DFT results

At the rMS-RPBEl level, CdRhNiSn [F-43m] shows a V/N of 15.8 Å³/atom.

According to DFT-LDA, Ta2WRh [Fm-3m] has a V/N of 15.8 Å³/atom.

According to PET-OMat-S (machine-learned potential), ScZn2Si [P4/mmm] has a V/N of 16.1 Å³/atom.

According to r2SCAN meta-GGA, ScHfIr2 [P4/mmm] has a V/N of 17.1 Å³/atom.

At the HSE12s level, Au3GeBi2 [I4/mmm] shows a V/N of 23.5 Å³/atom.

At the PBEsol+D3 level, K4HClBr2 [P2/m] (+2.25% equibiaxial strain in (001)) shows a V/N of 31.1 Å³/atom.

According to SevenNet-0 (machine-learned potential), YGa3N4 [Pmm2] has a V/N of 13.3 Å³/atom.

At the MACE-MPA-0 (machine-learned potential) level, In3AlAsSb3 [R3m] shows a V/N of 32.9 Å³/atom.

According to HSE06 hybrid DFT, Fe6Al3VSi2 [Cmmm] has a V/N of 10.8 Å³/atom.

According to r2SCAN+rVV10, YZn3Cu2 [Cmmm] has a V/N of 15.5 Å³/atom.

At the SevenNet-l3i5 (machine-learned potential) level, Sc4Cu3 [R-3m] shows a V/N of 19.3 Å³/atom.

At the PET-OMAD-S (machine-learned potential) level, ZrCdAg2 [I-4m2] shows a V/N of 18.4 Å³/atom.

According to DFT-LDA, Cr4Ir3Rh [I4/mmm] has a V/N of 12.4 Å³/atom.

According to r2SCAN meta-GGA, MgAg2SnSe4 [P-42m] (+1.5% uniaxial strain along [001]) has a V/N of 27.5 Å³/atom.

At the r2SCAN+rVV10 level, Zr3NiO [Cmcm] shows a V/N of 15.9 Å³/atom.

At the DFT-LDA level, LaN2 [I4/mmm] shows a V/N of 13.7 Å³/atom.

According to r2SCAN meta-GGA, ZnGa3N4 [P-43m] has a V/N of 11.5 Å³/atom.

According to OFR2, Cs2BaH4 [I4/mmm] has a V/N of 28.6 Å³/atom.

According to MACE-MPA-0 (machine-learned potential), TaGaB [P2_1/m] has a V/N of 12.7 Å³/atom.

According to PET-MAD-S 1.6 (machine-learned potential), CuZn6 [Fm-3m] has a V/N of 14.7 Å³/atom.

At the LAK level, Pd2InAl [P4/mmm] shows a V/N of 16.8 Å³/atom.

At the r2SCAN+rVV10 level, BeCd4S5 [I-4m2] shows a V/N of 22.6 Å³/atom.

According to DFT-LDA, BiPTe2I2 [Pm] has a V/N of 33.0 Å³/atom.

According to DFT-LDA, HfMoV4 [F-43m] has a V/N of 14.3 Å³/atom.